Q: What does r²SCAN give for orthorhombic GaZn3La2 [#69]?
A: The interband ε2 (0.5 eV) is 71, the interband ε2 (0.75 eV) is 35, the interband ε2 (1 eV) is 28, the interband ε2 (1.25 eV) is 25, the interband ε2 (1.5 eV) is 22 and the interband ε2 (2 eV) is 16.

Task: estimate the r²SCAN result for hexagonal Zn3Cu [#194].
Answer: unscreened plasma energy of free electrons 9.28 eV, least unscreened plasma energy over polarisations 9.12 eV, lowest plasmon 12.69 eV, sunlight absorbed by an opaque piece 24 %, daylight through a 10 nm film 17 % and width of hyperbolic range 0.00 eV

Task: estimate the r2SCAN+rVV10 result for orthorhombic Am2CuCsSe4 [#63].
Answer: states at Fermi level with spin-orbit coupling 0.86 per eV per atom

Q: What does HSE give for TlCuAsBr6 [C2]?
A: The calculated band gap is 1.46 eV.

Task: estimate the r²SCAN result for MgCoIn2 [Imm2].
Answer: plasma frequency 3.60 eV, rms Fermi velocity 4.73 ×10⁵ m/s, resistivity times mean free path 19.3 ×10⁻¹⁶ Ω m², lowest plasma frequency 2.71 eV, highest plasma frequency 4.00 eV and resistivity times mean free path along best axis 14.9 ×10⁻¹⁶ Ω m²

Task: estimate the r²SCAN result for PuPdSn [P63/mmc].
Answer: states at Fermi level with spin-orbit coupling 0.62 per eV per atom

Q: What does r2SCAN+U give for monoclinic manganese(II) metavanadate (MnV2O6) [#12]?
A: The field gradient Vzz (Mn) is 5.09 ×10²¹ V/m², the field gradient's asymmetry (Mn) is 0.99, the quadrupole coupling size (Mn) is 40.6 MHz, the highest NQR line (Mn) is 10.8 MHz, the field gradient Vzz (V) is -1.61 ×10²¹ V/m² and the field gradient's asymmetry (V) is 0.04.

Task: estimate the r²SCAN result for tetragonal Fe2Cu2Sr3O5Se2 [#139].
Answer: electrons per atom (filled shells, Cu 3d) 9.8, band centre from the valence band top (filled shells, Cu 3d) -2.10 eV, electrons per atom (filled shells, Fe 3d) 5.9, band centre from the valence band top (filled shells, Fe 3d) -5.26 eV, electrons per atom (filled shells, O 2p) 5.2 and band centre from the valence band top (filled shells, O 2p) -4.20 eV

Task: estimate the r²SCAN result for orthorhombic GaIn3La2 [#25].
Answer: plasma frequency 3.44 eV, rms Fermi velocity 5.28 ×10⁵ m/s, resistivity times mean free path 22.9 ×10⁻¹⁶ Ω m², lowest plasma frequency 2.88 eV, highest plasma frequency 3.90 eV and resistivity times mean free path along best axis 18.1 ×10⁻¹⁶ Ω m²

Task: estimate the r²SCAN result for Na3PaO4 [Fmmm].
Answer: nearest neighbours (Pa–O) 2.04 Å and nearest neighbours (Na–O) 2.38 Å

Task: estimate the r²SCAN result for monoclinic Cu2Pt2Ta [#12].
Answer: formation energy -0.45 eV per atom

Task: estimate the HSE result for rhombohedral LaBaON [#160].
Answer: calculated band gap 1.95 eV